Calculated properties

Calculations on the aqueous conversion of [Zr(C2H3O2)(OH)(H2O)5]²⁺ (dodecahedral, singlet, ligand bound by 2 carboxyl O) to [Zr(C2H3O2)(OH)(H2O)6]²⁺ (dodecahedral, singlet, ligand bound by 1 carboxyl O) (balanced by liquid water; ligand, in any protonation state: acetate) with ωB97M-V/SMD//B3LYP-D4 with no outer waters (remark: not checked against measurements) yield a standard Gibbs energy difference (products − reactants) at 25 °C of 21.4 kJ/mol. Calculations on the aqueous conversion of [Ba(C2H7O7P2)(H2O)6]⁺ (dodecahedral, singlet, ligand bound by 2 phosphoryl O, protonated at alcohol O and phosphoryl O ×3) to [Ba(C2H7O7P2)(H2O)5]⁺ (dodecahedral, singlet, ligand bound by 1 alcohol OH and 2 phosphoryl O, protonated at coordinated alcohol O and phosphoryl O ×3) (balanced by liquid water; ligand, in any protonation state: 1-hydroxyethane-1,1-diphosphonate) with PBE0-D3(BJ)/SMD//B3LYP-D4 with no outer waters (remark: not checked against measurements) yield a standard Gibbs energy difference (products − reactants) at 25 °C of 1.6 kJ/mol. Calculations on the aqueous conversion of [Sn(NH2OH)(OH)(H2O)2]⁺ (distorted seesaw, singlet, ligand bound by 1 O on N, protonated at amine N) to [Sn(NH2OH)(OH)(H2O)2]⁺ (seesaw, singlet, ligand bound by 1 amine N, protonated at O on N) (ligand, in any protonation state: hydroxylamine) with PBE0-D3(BJ)/SMD//B3LYP-D4 with no outer waters (remark: not checked against measurements) yield a standard Gibbs energy difference (products − reactants) at 25 °C of 1.5 kJ/mol. Calculations on the aqueous conversion of [Ti(C4H5O6)(OH)2(H2O)2]⁺ (distorted octahedral, singlet, ligand bound by 1 alcohol O and 1 alcohol OH, protonated at carboxyl O ×2 and coordinated alcohol O) to [Ti(C4H4O6)(OH)(H2O)3]⁺ (octahedral, singlet, ligand bound by 1 alcohol O and 1 carboxyl O, protonated at alcohol O and carboxyl O) (balanced by liquid water; ligand, in any protonation state: L-tartrate) with ωB97M-V/SMD//B3LYP-D4 with no outer waters (remark: not checked against measurements) yield a standard Gibbs energy difference (products − reactants) at 25 °C of -1.8 kJ/mol. With ωB97M-V/SMD//B3LYP-D4 with no outer waters, we obtain for the aqueous conversion of [Pb(C6H5O2)(H2O)2]⁺ (distorted seesaw, singlet, ligand bound by 1 phenolic O and 1 phenolic OH, protonated at coordinated phenolic O) to [Pb(C6H5O2)(H2O)4]⁺ (square pyramidal, singlet, ligand bound by 1 phenolic O, protonated at phenolic O) (balanced by liquid water; ligand, in any protonation state: catecholate) (remark: not checked against measurements) a standard Gibbs energy difference (products − reactants) at 25 °C of 20.2 kJ/mol. Calculations on the aqueous conversion of [TaO(C6H8N3O2)(OH)2] (distorted octahedral, singlet, ligand bound by 1 amine N, 1 carboxyl O and 1 ring N, protonated at ring N) to [TaO(C6H9N3O2)(OH)3] (octahedral, singlet, ligand bound by 1 amine N and 1 carboxyl O, protonated at ring N ×2) (balanced by liquid water; ligand, in any protonation state: L-histidinate) with ωB97M-V/SMD//B3LYP-D4 with no outer waters (remark: not checked against measurements) yield a standard Gibbs energy difference (products − reactants) at 25 °C of 27.4 kJ/mol. With LC-ωPBE-D3(BJ)/SMD//B3LYP-D4 with no outer waters, we obtain for the aqueous conversion of [Pb(C2HO4)(H2O)2]⁺ (distorted seesaw, singlet, ligand bound by 2 carboxyl O, protonated at carboxyl O) to [Pb(C2HO4)(H2O)4]⁺ (square pyramidal, singlet, ligand bound by 1 carboxyl O, protonated at carboxyl O) (balanced by liquid water; ligand, in any protonation state: oxalate) (remark: not checked against measurements) a standard Gibbs energy difference (products − reactants) at 25 °C of 23.3 kJ/mol. Calculations on the aqueous conversion of [WO(C2O4)3]²⁻ (pentagonal bipyramidal, singlet, ligand bound by 6 carboxyl O) to [WO(C2HO4)(C2O4)2(OH)]²⁻ (pentagonal bipyramidal, singlet, ligand bound by 5 carboxyl O, protonated at carboxyl O) (balanced by liquid water; ligand, in any protonation state: oxalate) with LC-ωPBE-D3(BJ)/SMD//B3LYP-D4 with no outer waters (remark: not checked against measurements) yield a standard Gibbs energy difference (products − reactants) at 25 °C of 28.1 kJ/mol. With ωB97M-V/SMD//B3LYP-D4 with 12 explicit outer waters and a learned potential's vibrations, we obtain for the aqueous conversion of [Ca(C2H4O7P2)(H2O)5]²⁻ (capped octahedral, singlet, ligand bound by 2 phosphoryl O, protonated at alcohol O) to [Ca(C2H4O7P2)(H2O)4]²⁻ (octahedral, singlet, ligand bound by 2 phosphoryl O, protonated at alcohol O) (balanced by liquid water; ligand, in any protonation state: 1-hydroxyethane-1,1-diphosphonate) (remark: not checked against measurements; unsure by about 10 kJ/mol) a standard Gibbs energy difference (products − reactants) at 25 °C of 12.0 kJ/mol. Calculations on the aqueous conversion of [Zn(CH2N5)(OH)(H2O)3] (distorted trigonal bipyramidal, singlet, ligand bound by 1 ring N) to [Zn(CH3N5)(OH)2(H2O)] (tetrahedral, singlet, ligand bound by 1 ring N, protonated at ring N) (balanced by liquid water; ligand, in any protonation state: 5-aminotetrazolate) with ωB97M-V/SMD//B3LYP-D4 with no outer waters (remark: not checked against measurements) yield a standard Gibbs energy difference (products − reactants) at 25 °C of 11.9 kJ/mol. Calculations on the aqueous conversion of [MoO3(C6H5O3)(H2O)]⁻ (distorted octahedral, singlet, ligand bound by 1 carbonyl O and 1 phenolic O) to [MoO3(C6H5O3)]⁻ (trigonal bipyramidal, singlet, ligand bound by 1 carbonyl O and 1 phenolic O) (balanced by liquid water; ligand, in any protonation state: maltolate) with LC-ωPBE-D3(BJ)/SMD//B3LYP-D4 with no outer waters (remark: not checked against measurements) yield a standard Gibbs energy difference (products − reactants) at 25 °C of -14.4 kJ/mol. With PBE0-D3(BJ)/SMD//B3LYP-D4 with no outer waters, we obtain for the aqueous conversion of [Hf(C3H4O3)(H2O)6]²⁺ (dodecahedral, singlet, ligand bound by 1 alcohol O and 1 carboxyl O) to [Hf(C3H5O3)(OH)(H2O)4]²⁺ (pentagonal bipyramidal, singlet, ligand bound by 1 alcohol OH and 1 carboxyl O, protonated at coordinated alcohol O) (balanced by liquid water; ligand, in any protonation state: L-lactate) (remark: not checked against measurements) a standard Gibbs energy difference (products − reactants) at 25 °C of -9.4 kJ/mol.